Compound & Symmetry & Case & Theory & Remark & Result \\
\hline
Y2SiMoO8 & C2 & F_i^0, periodic cell with 24 atoms & WC & - & net μ_spin per cell 1 μB; highest spin magnetic moment among all atomic sites 0.216 μB \\
Sr2SnO4 & Cmce & Ag substituting for Sr, 1 in 8 & vdW-DF & - & net μ_spin per cell 1 μB; highest spin magnetic moment among all atomic sites 0.314 μB \\
Tl2MoO4 & C2 & Pb_Tl (6-fold site), sublattice concentration 1/8 & GGA-PBEsol & doubtful & net μ_spin per cell 0.500 μB; highest spin magnetic moment among all atomic sites 0.043 μB \\
Cu2CdSnTe4 & I-42m & Ti_Cd, sublattice concentration 1/4 & r²SCAN & doubtful: the moment doesn't fit the electron count, so bands are partly filled on this k-mesh & net μ_spin per cell 0.518 μB; highest spin magnetic moment among all atomic sites 0.680 μB \\
GdScO3 & Pnma & Rh_Gd, sublattice concentration 1/8 & GGA-PBEsol & - & net μ_spin per cell 49 μB; highest spin magnetic moment among all atomic sites 6.780 μB \\
Al4NP2As & Pmm2 & v_N^0, periodic cell with 32 atoms & GGA-PBEsol & doubtful: the moment doesn't fit the electron count, so bands are partly filled on this k-mesh & net μ_spin per cell 0.772 μB; highest spin magnetic moment among all atomic sites 0.044 μB \\
Ba3In2O4S2 & I4/mmm & v_S^0, periodic cell with 33 atoms & r²SCAN & - & net μ_spin per cell 0.000 μB; highest spin magnetic moment among all atomic sites 0.000 μB \\
BaSrPt & F-43m & Cu substituting for Pt, 1 in 8 & r2SCANh & doubtful & net μ_spin per cell 3 μB \\
2H-MoTe2 & P63/mmc & Cu substituting for Mo, 1 in 8 & r2SCAN+rVV10 & doubtful & net μ_spin per cell 1 μB; highest spin magnetic moment among all atomic sites 0.225 μB \\
cinnabar-type HgO & - & P_O, sublattice concentration 1/12 & PBEsol+D3(BJ) & - & net μ_spin per cell 1 μB; highest spin magnetic moment among all atomic sites 0.242 μB \\
W3Se2Te4 & P-6m2 & Br_Se, sublattice concentration 1/8 & DFT-LDA & doubtful & net μ_spin per cell 0.001 μB; highest spin magnetic moment among all atomic sites 0.000 μB \\
Rb4MnBr6 & R-3c & v_Br^0, periodic cell with 44 atoms & r2SCAN+rVV10 & - & net μ_spin per cell 19 μB; highest spin magnetic moment among all atomic sites 4.635 μB \\
Li4Ti5O12 & C2/c & Ga substituting for Ti (site 1 of 3), 1 in 10 & r²SCAN & - & net μ_spin per cell 1 μB; highest spin magnetic moment among all atomic sites 0.762 μB \\
MgZn2O3 & Pm & v_Mg^0 (site 2 of 2), periodic cell with 24 atoms & GGA-PBEsol & - & net μ_spin per cell 1.999 μB; highest spin magnetic moment among all atomic sites 0.375 μB \\
AgSe2O5 & P-1 & Cd_Ag, sublattice concentration 1/4 & DFT-LDA & doubtful & net μ_spin per cell 0.000 μB; highest spin magnetic moment among all atomic sites 0.000 μB \\
ScAg2ZnF7 & Imm2 & Cu_Zn, sublattice concentration 1/4 & r2SCAN+D3(BJ) & - & net μ_spin per cell 1 μB; highest spin magnetic moment among all atomic sites 0.796 μB \\
UNCl & P4/nmm & Ta substituting for U, 1 in 8 & optB86b-vdW+U & - & net μ_spin per cell 15 μB; highest spin magnetic moment among all atomic sites 2.058 μB \\
ordered GaSe0.625S0.375 & P3m1 & Si_Ga (site 3 of 8), 12.5% Si substitution & r²SCAN & doubtful & net μ_spin per cell 0.469 μB; highest spin magnetic moment among all atomic sites 0.053 μB \\
WMo3S6Te2 & P-6m2 & Fe_Mo (next to 6 S), sublattice concentration 1/9 & GGA-PBEsol & doubtful: the moment doesn't fit the electron count, so bands are partly filled on this k-mesh & net μ_spin per cell 2.209 μB; highest spin magnetic moment among all atomic sites 2.154 μB \\
InVO4-I & - & C_O (site 4 of 5), sublattice concentration 1/16 & GGA-PBEsol & - & net μ_spin per cell 2 μB \\
Ruddlesden-Popper Sr2TiO4 & - & Br_O (next to 1 Ti), sublattice concentration 1/20 & mBEEF & doubtful & net μ_spin per cell 0.111 μB; highest spin magnetic moment among all atomic sites 0.024 μB \\
MgSiO3 post-perovskite & Cmcm & Ta_Mg, sublattice concentration 1/12 & r2SCAN+rVV10 & - & net μ_spin per cell 1 μB; highest spin magnetic moment among all atomic sites 0.429 μB \\
GeSi3 & P31m & neutral Ge vacancy (site 1 of 2), 72-atom cell & r²SCAN & doubtful & net μ_spin per cell 0.250 μB; highest spin magnetic moment among all atomic sites 0.069 μB \\
Hf3ZrS7Se & Pm & Nb substituting for Hf (site 2 of 3), 1 in 6 & rVV10 & doubtful & net μ_spin per cell 1 μB; highest spin magnetic moment among all atomic sites 0.558 μB \\
PbBiVO5 & P-1 & Va_V^0, periodic cell with 32 atoms & LDA+U & - & net μ_spin per cell 1 μB; highest spin magnetic moment among all atomic sites 0.361 μB \\
GdSnO & P4/nmm & neutral O vacancy, 24-atom cell & HISS & doubtful & net μ_spin per cell 57.44 μB \\
FrKCl2 & R-3m & v_Cl^0, periodic cell with 28 atoms & r²SCAN & - & net μ_spin per cell 1 μB; highest spin magnetic moment among all atomic sites 0.031 μB \\
orpiment (As2S3) & - & Cd_As (site 2 of 2), sublattice concentration 1/16 & DFT-LDA & - & net μ_spin per cell 0.940 μB; highest spin magnetic moment among all atomic sites 0.175 μB \\
Cu4In3AlO8 & C2/m & neutral In vacancy (site 1 of 2), 32-atom cell & r²SCAN & - & net μ_spin per cell 3 μB; highest spin magnetic moment among all atomic sites 0.352 μB \\
wurtzite InAs & - & Pb_In, sublattice concentration 1/24 & SCAN+rVV10 & doubtful & net μ_spin per cell 0.250 μB; highest spin magnetic moment among all atomic sites 0.027 μB \\
β-Lu2Si2O7 & - & Cr_Si, sublattice concentration 1/6 & HLE16 & - & net μ_spin per cell 2 μB; highest spin magnetic moment among all atomic sites 2.231 μB \\
K8Au2TeCl5 & Cmmm & large pair separation & M11 & - & net μ_spin per cell 2 μB; highest spin magnetic moment among all atomic sites 0.559 μB \\